Simulation summary

An O atom (neighbours Zn at 1.92 Å (which has 3 O), In at 2.12 Å (5 O), In at 2.22 Å (5 O), In at 2.33 Å (6 O); 2.38 Å from the defect) at an O vacancy holding two H (charge +1; as two H on metals; the missing O was bonded to 2 In and 2 Zn; nearest metals In at 2.0 Å, In at 2.2 Å, Zn at 2.2 Å, Zn at 2.3 Å and Ga at 3.4 Å) in amorphous InGaZnO4 of low density (5.24 g/cm³) was studied in LAK on r²SCAN geometries (remark: a learned potential made the glass; this form is never the stable one in HSE06), where its net s spin on the atom (in its PAW sphere) equals 0.005 electrons and its net p spin on the atom (in its PAW sphere) equals 0.124 electrons.
Within LAK on r²SCAN geometries, an O atom (neighbours Zn at 1.97 Å (which has 5 O), In at 2.06 Å (3 O), In at 2.28 Å (6 O); 3.36 Å from the defect) at an O vacancy (charge +1; the missing O was bonded to 2 In and 2 Zn; nearest metals In at 1.8 Å, In at 2.3 Å, Zn at 2.5 Å, Zn at 2.9 Å and Zn at 2.9 Å) in amorphous In-Zn-O with In:Zn = 1:3 (remark: a learned potential made the glass; it may ionize in a larger cell; this form is never the stable one in HSE06) is found to have a net s spin on the atom (in its PAW sphere) of 0.005 electrons and a net p spin on the atom (in its PAW sphere) of 0.079 electrons.
An O atom (neighbours Zn at 2.01 Å (which has 4 O), In at 2.14 Å (6 O), In at 2.16 Å (5 O), Ga at 2.32 Å (4 O); 2.41 Å from the defect) at an O vacancy (charge +1; the missing O was bonded to 1 In, 1 Ga and 2 Zn; nearest metals Ga at 1.9 Å, Zn at 2.2 Å, Zn at 2.2 Å, In at 2.4 Å and In at 3.5 Å) in amorphous multicomponent oxide with In, Ga and Zn cations in a mole ratio of 3:2:1 was studied in r2SCAN meta-GGA (remark: a learned potential made the glass; it may ionize in a larger cell; this form is never the stable one in HSE06), where its net s spin on the atom (in its PAW sphere) equals 0.009 electrons and its net p spin on the atom (in its PAW sphere) equals 0.084 electrons.
Within LAK on r²SCAN geometries, an In atom (neighbours O at 2.13, 2.14, 2.18, 2.25, 2.30 and 2.64 Å; nearest metal Zn at 2.88 Å; 4.76 Å from the defect) at an O vacancy (charge +1; the missing O was bonded to 1 Ga and 2 Zn; nearest metals Zn at 1.8 Å, Ga at 1.9 Å, Zn at 2.3 Å, Zn at 3.5 Å and Zn at 3.6 Å) in amorphous multicomponent oxide with In, Ga and Zn cations in a mole ratio of 1:1:4 (remark: a learned potential made the glass; this form is never the stable one in HSE06) is found to have a net s spin on the atom (in its PAW sphere) of 0.001 electrons, a net p spin on the atom (in its PAW sphere) of 0.000 electrons and a net d spin on the atom (in its PAW sphere) of 0.000 electrons.
Within HSE06 on r²SCAN geometries, an In atom (neighbours O at 2.12, 2.19, 2.26 and 2.39 Å; H at 2.16 Å; nearest metal Ga at 2.95 Å; 2.16 Å from the defect) with the most spin in its sphere at an O vacancy holding one H (charge 0; as H on metal; the missing O was bonded to 1 In, 1 Ga and 1 Zn; nearest metals Zn at 1.9 Å, In at 2.2 Å, Ga at 2.9 Å, Zn at 3.3 Å and Zn at 3.7 Å) in amorphous multicomponent oxide with In, Ga and Zn cations in a mole ratio of 1:3:2 (remark: a learned potential made the glass; this form is never the stable one in HSE06) is found to have a net s spin on the atom (in its PAW sphere) of 0.105 electrons, a net p spin on the atom (in its PAW sphere) of 0.068 electrons and a net d spin on the atom (in its PAW sphere) of 0.009 electrons.
Within r2SCAN meta-GGA, a Zn atom (neighbours O at 1.94, 1.95, 1.97 and 2.06 Å; nearest metal In at 3.06 Å; 2.56 Å from the defect) at an O vacancy holding one H (charge 0; as H on metal; the missing O was bonded to 2 In, 1 Ga and 1 Zn; nearest metals In at 1.7 Å, In at 1.8 Å, Ga at 2.5 Å, Zn at 2.6 Å and Zn at 3.2 Å) in amorphous multicomponent oxide with In, Ga and Zn cations in a mole ratio of 2:1:3 (remark: a learned potential made the glass; this form is never the stable one in HSE06) is found to have a net s spin on the atom (in its PAW sphere) of -0.002 electrons, a net p spin on the atom (in its PAW sphere) of -0.002 electrons and a net d spin on the atom (in its PAW sphere) of 0.005 electrons.
Within r2SCAN meta-GGA, an O atom (neighbours Ga at 1.85 Å (which has 4 O), In at 2.03 Å (4 O), In at 2.13 Å (5 O); 5.2 Å from the defect) at an O vacancy holding one H (charge 0; as H on metal; the missing O was bonded to 1 In and 2 Ga; nearest metals Ga at 1.9 Å, In at 2.1 Å, Ga at 2.6 Å, Zn at 2.7 Å and In at 3.3 Å) in amorphous multicomponent oxide with In, Ga and Zn cations in a mole ratio of 1:2:1 (remark: a learned potential made the glass; this form is never the stable one in HSE06) is found to have a net s spin on the atom (in its PAW sphere) of 0.003 electrons and a net p spin on the atom (in its PAW sphere) of 0.040 electrons.
An O atom (neighbours Ga at 1.82 Å (which has 3 O), Ga at 1.87 Å (5 O), Ga at 1.89 Å (5 O); 3.2 Å from the defect) at an O vacancy (charge +1; the missing O was bonded to 3 Ga; nearest metals Ga at 1.8 Å, Ga at 1.9 Å, Ga at 2.2 Å, Ga at 3.4 Å and Ga at 3.5 Å) in amorphous Ga2O3 was studied in r2SCAN meta-GGA (remark: a learned potential made the glass; this form is never the stable one in HSE06), where its net s spin on the atom (in its PAW sphere) equals 0.005 electrons and its net p spin on the atom (in its PAW sphere) equals 0.038 electrons.
A Ga atom (neighbours O at 1.75, 1.83 and 1.83 Å; nearest metal Zn at 2.66 Å; 2.08 Å from the defect) at an O vacancy holding one H (charge 0; as H on metal; the missing O was bonded to 2 Ga and 2 Zn; nearest metals Zn at 1.9 Å, Ga at 2.1 Å, Ga at 2.1 Å, Zn at 2.3 Å and Zn at 3.2 Å) in amorphous Ga-Zn-O with Ga:Zn = 1:1 was studied in LAK on r²SCAN geometries (remark: a learned potential made the glass; this form is never the stable one in HSE06), where its net s spin on the atom (in its PAW sphere) equals 0.022 electrons, its net p spin on the atom (in its PAW sphere) equals 0.066 electrons and its net d spin on the atom (in its PAW sphere) equals 0.020 electrons.
Within LAK on r²SCAN geometries, an O atom (neighbours Zn at 1.94 Å (which has 4 O), Zn at 2.00 Å (4 O), Zn at 2.16 Å (5 O), In at 2.18 Å (6 O); H at 2.21 Å; 2.21 Å from the defect) with the most spin in its sphere at interstitial H (charge 0; as H on metal; nearest metals Zn at 1.7 Å, In at 2.7 Å, In at 2.7 Å, In at 2.8 Å and In at 3.0 Å) in amorphous multicomponent oxide with In, Ga and Zn cations in a mole ratio of 4:1:1 (remark: a learned potential made the glass; this form is never the stable one in HSE06) is found to have a net s spin on the atom (in its PAW sphere) of 0.008 electrons and a net p spin on the atom (in its PAW sphere) of 0.253 electrons.
An O atom (neighbours Ga at 1.86 Å (which has 3 O), Zn at 2.02 Å (4 O), Zn at 2.07 Å (4 O), Zn at 2.10 Å (4 O); 2.69 Å from the defect) at an O vacancy (charge +1; the missing O was bonded to 2 Ga and 1 Zn; nearest metals Ga at 1.8 Å, Ga at 2.0 Å, Zn at 2.6 Å, Zn at 3.0 Å and Zn at 3.4 Å) in amorphous Ga-Zn-O with Ga:Zn = 1:5 was studied in LAK on r²SCAN geometries (remark: a learned potential made the glass; this form is never the stable one in HSE06), where its net s spin on the atom (in its PAW sphere) equals 0.004 electrons and its net p spin on the atom (in its PAW sphere) equals 0.052 electrons.
A Zn atom (neighbours O at 1.96, 1.98, 1.99 and 2.20 Å; nearest metal Zn at 2.87 Å; 1.9 Å from the defect) at an O vacancy (charge +1; the missing O was bonded to 1 Ga and 2 Zn; nearest metals Ga at 1.7 Å, Zn at 1.9 Å, Zn at 2.3 Å, Ga at 3.0 Å and Ga at 3.5 Å) in amorphous Ga-Zn-O with Ga:Zn = 1:2 was studied in HSE06 on r²SCAN geometries (remark: a learned potential made the glass; this form is never the stable one in HSE06), where its net s spin on the atom (in its PAW sphere) equals 0.022 electrons, its net p spin on the atom (in its PAW sphere) equals 0.028 electrons and its net d spin on the atom (in its PAW sphere) equals 0.010 electrons.
Within r2SCAN meta-GGA, an In atom (neighbours O at 2.12, 2.12, 2.17 and 2.20 Å; nearest metal Zn at 3.08 Å; 1.89 Å from the defect) with the most spin in its sphere at an O vacancy (charge +1; the missing O was bonded to 1 In, 1 Ga and 1 Zn; nearest metals Ga at 1.7 Å, In at 1.9 Å, Zn at 2.0 Å, Ga at 3.2 Å and Zn at 3.5 Å) in amorphous multicomponent oxide with In, Ga and Zn cations in a mole ratio of 2:1:1 (remark: a learned potential made the glass; this form is never the stable one in HSE06) is found to have a net s spin on the atom (in its PAW sphere) of 0.068 electrons, a net p spin on the atom (in its PAW sphere) of 0.060 electrons and a net d spin on the atom (in its PAW sphere) of 0.012 electrons.
An O atom (neighbours Ga at 1.96 Å (which has 4 O), Ga at 2.00 Å (3 O), Ga at 2.11 Å (4 O), Ga at 2.14 Å (5 O); 3.16 Å from the defect) at an O vacancy holding one H (charge 0; as H on metal; the missing O was bonded to 2 Ga and 2 Zn; nearest metals Zn at 1.7 Å, Ga at 2.1 Å, Zn at 2.4 Å, Ga at 2.5 Å and Ga at 3.5 Å) in amorphous Ga-Zn-O with Ga:Zn = 2:1 was studied in HSE06 on r²SCAN geometries (remark: a learned potential made the glass; this form is never the stable one in HSE06), where its net s spin on the atom (in its PAW sphere) equals 0.017 electrons and its net p spin on the atom (in its PAW sphere) equals 0.082 electrons.
An O atom (neighbours Ga at 1.82 Å (which has 3 O), Zn at 1.97 Å (5 O), In at 2.04 Å (5 O); 3.41 Å from the defect) at an O vacancy holding one H (charge 0; as H on metal; the missing O was bonded to 1 In, 2 Ga and 1 Zn; nearest metals Ga at 1.7 Å, Ga at 1.9 Å, Zn at 1.9 Å, In at 2.6 Å and Ga at 3.2 Å) in amorphous multicomponent oxide with In, Ga and Zn cations in a mole ratio of 1:3:6 was studied in r2SCAN meta-GGA (remark: a learned potential made the glass; this form is never the stable one in HSE06), where its net s spin on the atom (in its PAW sphere) equals 0.003 electrons and its net p spin on the atom (in its PAW sphere) equals 0.058 electrons.
A Ga atom (neighbours O at 1.85, 1.86, 1.87 and 1.90 Å; nearest metal Zn at 3.00 Å; 4.74 Å from the defect) at an O vacancy (charge +1; the missing O was bonded to 1 Ga and 2 Zn; nearest metals Ga at 1.8 Å, Zn at 2.0 Å, Zn at 2.4 Å, Zn at 3.5 Å and Zn at 3.7 Å) in amorphous multicomponent oxide with In, Ga and Zn cations in a mole ratio of 1:1:2 was studied in LAK on r²SCAN geometries (remark: a learned potential made the glass; this form is never the stable one in HSE06), where its net s spin on the atom (in its PAW sphere) equals 0.001 electrons, its net p spin on the atom (in its PAW sphere) equals 0.001 electrons and its net d spin on the atom (in its PAW sphere) equals 0.001 electrons.
An H atom (neighbours Zn at 1.75 Å (which has 4 O), Ga at 2.19 Å (4 O); nearest O at 2.02 and 2.40 Å) at interstitial H (charge 0; as H on metal; nearest metals Zn at 1.8 Å, Ga at 2.2 Å, In at 2.5 Å, Ga at 3.2 Å and Ga at 3.4 Å) in amorphous multicomponent oxide with In, Ga and Zn cations in a mole ratio of 2:3:1 was studied in HSE06 on r²SCAN geometries (remark: a learned potential made the glass; the structure isn't a minimum in HSE06; this form is never the stable one in HSE06), where its net s spin on the atom (in its PAW sphere) equals 0.207 electrons.
Within r2SCAN meta-GGA, an O atom (neighbours Ga at 1.85 Å (which has 4 O), Ga at 1.95 Å (5 O), In at 2.11 Å (5 O); 2.94 Å from the defect) at an O vacancy (charge +1; the missing O was bonded to 1 In and 2 Ga; nearest metals Ga at 1.8 Å, Ga at 2.0 Å, In at 2.1 Å, Ga at 3.6 Å and Ga at 3.6 Å) in amorphous In-Ga-O with In:Ga = 1:5 (remark: a learned potential made the glass; this form is never the stable one in HSE06) is found to have a net s spin on the atom (in its PAW sphere) of 0.007 electrons and a net p spin on the atom (in its PAW sphere) of 0.042 electrons.
A Ga atom (neighbours O at 1.85, 1.88 and 1.89 Å; nearest metal Zn at 2.91 Å; 1.8 Å from the defect) with the most spin in its sphere at an O vacancy (charge +1; the missing O was bonded to 2 Ga and 2 Zn; nearest metals Ga at 1.8 Å, Zn at 2.0 Å, Zn at 2.2 Å, Ga at 2.3 Å and Ga at 3.2 Å) in amorphous Ga-Zn-O with Ga:Zn = 5:1 was studied in HSE06 on r²SCAN geometries (remark: a learned potential made the glass; this form is never the stable one in HSE06), where its net s spin on the atom (in its PAW sphere) equals 0.134 electrons, its net p spin on the atom (in its PAW sphere) equals 0.102 electrons and its net d spin on the atom (in its PAW sphere) equals 0.008 electrons.
Within r2SCAN meta-GGA, a Zn atom (neighbours O at 1.96, 1.97, 2.14, 2.14 and 2.15 Å; nearest metal Zn at 2.85 Å; 4.08 Å from the defect) at interstitial H (charge 0; as H on metal; nearest metals Zn at 1.7 Å, Zn at 1.7 Å, In at 3.0 Å, Ga at 3.3 Å and Zn at 3.7 Å) in amorphous In-Ga-Zn oxide (In:Ga:Zn = 5:1:6) (remark: a learned potential made the glass; the structure isn't a minimum in HSE06; this form is never the stable one in HSE06) is found to have a net s spin on the atom (in its PAW sphere) of -0.003 electrons, a net p spin on the atom (in its PAW sphere) of -0.001 electrons and a net d spin on the atom (in its PAW sphere) of 0.018 electrons.
An O atom (neighbours Zn at 2.06 Å (which has 4 O), Zn at 2.15 Å (5 O), In at 2.18 Å (6 O), In at 2.28 Å (5 O); 2.84 Å from the defect) at an O vacancy (charge +1; the missing O was bonded to 2 In and 1 Zn; nearest metals In at 1.9 Å, In at 2.0 Å, Zn at 2.1 Å, Zn at 3.4 Å and Zn at 3.4 Å) in amorphous In-Zn-O with In:Zn = 1:1 was studied in r2SCAN meta-GGA (remark: a learned potential made the glass; it may ionize in a larger cell; this form is never the stable one in HSE06), where its net s spin on the atom (in its PAW sphere) equals 0.008 electrons and its net p spin on the atom (in its PAW sphere) equals 0.065 electrons.
Within LAK on r²SCAN geometries, an O atom (neighbours Zn at 1.90 Å (which has 4 O), Zn at 1.95 Å (4 O), In at 2.08 Å (4 O); 2.97 Å from the defect) at an O vacancy (charge +1; the missing O was bonded to 1 In and 2 Zn; nearest metals Zn at 1.9 Å, In at 2.0 Å, Zn at 2.9 Å, Zn at 3.3 Å and Zn at 3.4 Å) in amorphous In-Zn-O with In:Zn = 1:2 (remark: a learned potential made the glass; it may ionize in a larger cell; this form is never the stable one in HSE06) is found to have a net s spin on the atom (in its PAW sphere) of 0.012 electrons and a net p spin on the atom (in its PAW sphere) of 0.085 electrons.
An O atom (neighbours In at 2.13 Å (which has 6 O), In at 2.13 Å (4 O), In at 2.14 Å (6 O), In at 2.31 Å (6 O); 3.58 Å from the defect) at an O vacancy (charge +1; the missing O was bonded to 4 In; nearest metals In at 2.0 Å, In at 2.3 Å, In at 2.4 Å, In at 2.8 Å and Zn at 3.7 Å) in amorphous In-Zn-O with In:Zn = 2:1 was studied in r2SCAN meta-GGA (remark: a learned potential made the glass; the structure isn't a minimum in HSE06; it may ionize in a larger cell; this form is never the stable one in HSE06), where its net s spin on the atom (in its PAW sphere) equals 0.004 electrons and its net p spin on the atom (in its PAW sphere) equals 0.032 electrons.
Within r2SCAN meta-GGA, an O atom (neighbours Ga at 1.82 Å (which has 3 O), In at 2.12 Å (5 O), In at 2.21 Å (6 O); 3.5 Å from the defect) at an O vacancy (charge +1; the missing O was bonded to 1 In and 2 Ga; nearest metals Ga at 2.1 Å, Ga at 2.5 Å, In at 2.6 Å, In at 3.3 Å and Ga at 3.3 Å) in amorphous In-Ga-O with In:Ga = 2:1 (remark: a learned potential made the glass; it may ionize in a larger cell; this form is never the stable one in HSE06) is found to have a net s spin on the atom (in its PAW sphere) of 0.003 electrons and a net p spin on the atom (in its PAW sphere) of 0.037 electrons.
Within HSE06 on r²SCAN geometries, an In atom (neighbours O at 2.12, 2.14, 2.19, 2.21, 2.23 and 2.24 Å; nearest metal Zn at 2.91 Å; 3.86 Å from the defect) at interstitial H (charge 0; as H on metal; nearest metals Zn at 1.7 Å, In at 2.2 Å, Zn at 2.6 Å, Ga at 3.0 Å and Ga at 3.2 Å) in amorphous multicomponent oxide with In, Ga and Zn cations in a mole ratio of 5:1:3 (remark: a learned potential made the glass; the structure isn't a minimum in HSE06; this form is never the stable one in HSE06) is found to have a net s spin on the atom (in its PAW sphere) of -0.001 electrons, a net p spin on the atom (in its PAW sphere) of -0.001 electrons and a net d spin on the atom (in its PAW sphere) of 0.000 electrons.